{"formula": "rhombohedral V₂Ti₃", "sg": "R-3m, #166", "xc": "MACE-MPA-0 (machine-learned potential)", "remark": "without LO-TO splitting", "highest zone-center phonon frequency [cm-1]": 224}
{"formula": "monoclinic CdSnMg₂Te₄", "sg": "C2/m, #12", "xc": "PBEsol", "bulk modulus [GPa]": 51}
{"formula": "orthorhombic Ni₂PtCoSi₅", "sg": "Imm2, #44", "case": "+1.5% biaxial strain in the (001) plane", "xc": "PET-OMat-S (machine-learned potential)", "volume [Å³/atom]": 13.7}
{"formula": "MgSn2CdTe4", "sg": "P2/m", "xc": "BEEF-vdW", "formation energy [eV/atom]": -0.40}